Calculations on a surface Al atom (bonded to 3 N, and to C of the adsorbate; 0.2 Å above the adsorbate-free surface's top heavy atom) beside reacted hexafluorobutadiene (split into 3 × F (on Al) and C4F3 (on Al and N)) on bare (10-10) face of AlN (coverage 1.08 per nm²) with r2SCAN ΔSCF on r2SCAN+rVV10 geometries (remark: its lab check passed, but had no case like this; other products may be lower) yield an Al 2p3/2 BE shift from the substrate signal of 0.40 eV, an Al 2p3/2 XPS shift due to initial-state effects, measured from the substrate's own peak of 0.24 eV and a relaxation contribution to the Al 2p3/2 chemical shift with respect to the substrate peak of 0.16 eV. With r2SCAN-D4//ωB97X-D3(BJ), we obtain for the gas-phase dissociation SnF(hmds) → SnF + hmds (hmds: bis(trimethylsilyl)amido) (remark: not checked against measurements) a 0 K bond dissociation energy of 3.41 eV. Calculations on Hf(NEtMe)4 adsorbed on α-cristobalite SiO2(101) with 4.9 F per nm² (coverage 0.61 per nm², intact) with r2SCAN+rVV10 yield a deformation energy of the surface of 3.15 eV, a deformation energy of the adsorbate of 1.18 eV, an adsorbate-surface interaction energy E_int at the adsorbed geometry of -5.23 eV and a non-local dispersion part of the adsorption energy of -0.82 eV. With HSE06, we obtain for interstitial O near the SiO2/Si(110) interface (1.7 Å into the Si from interface 1, bonded to 2 Si at charge 0, bonded to 2 Si at charge -2) (remark: one site in one model; one charge is only metastable; its rebonding leaves an atom further out short of a bond; the defect moves or rebonds away from this site; its depth differs with its charge; this method missed its lab check) a thermodynamic transition level ε(0/-2) relative to the valence band maximum of amorphous SiO2 of 5.97 eV and an E_c − E(0/-2), amorphous SiO2 of 1.50 eV. Calculations on a Ga atom (with a share of the trapped electrons; neighbours O at 1.94, 1.96 and 1.99 Å; nearest metal Zn at 2.49 Å; 2.6 Å from the defect) at interstitial H (charge -1; as a hydroxyl; nearest metals Ga at 2.4 Å, Ga at 2.5 Å, Ga at 2.5 Å, Ga at 2.6 Å and Zn at 2.6 Å) in amorphous Ga-Zn oxide (Ga:Zn = 5:1) with r2SCAN ΔSCF (remark: not checked against measurements; a learned potential made the glass; metals trap two of the electrons; includes a lasting rearrangement of the glass; without the cell's charged background, about 0.2 eV higher per unit of positive charge) yield a Ga 2p chemical shift in binding energy, referenced to the average of all Ga sites in the defect-free film of -0.27 eV. With r2SCAN-D4//ωB97X-D3(BJ), we obtain for the gas-phase dissociative ionization e⁻ + Ti(SiMe3)(OMe)3 → Ti(SiMe3)(OMe)2 + OCH3⁺ (rearranged) + 2 e⁻ (remark: not checked against measurements) a thermochemical onset at 0 K of 11.97 eV. With PBEsol, we obtain for perovskite SrZrO3:La,N (1 La_Sr + 1 N_O per 8 f.u.) (lowest arrangement found, stress-free, space group Pm, pseudocubic axes a ≤ b ≤ c, single domain at 0 K and fixed strain) (remark: the same calculation in r2SCAN+rVV10 missed its lab check; the cell is polar, so this may be a frozen ferroelectric's response) a lowest principal static k-value of 36.8, a second-largest eigenvalue of the total (electronic + ionic) dielectric tensor of 39.6 and a static dielectric constant ε_s (largest principal component) of 42.3. Calculations on an O vacancy with 2 neighboring O replaced by 2 N, near the a-Al2O3/a-SiO2 interface (1.2 Å into the amorphous Al2O3 from interface 1) with HSE06 (remark: one site in one model) yield a total spin magnetic moment (q = +3) of 1 μB and a maximum on-site spin moment from Hirshfeld partitioning, on N, charge state +3 of 0.77 μB.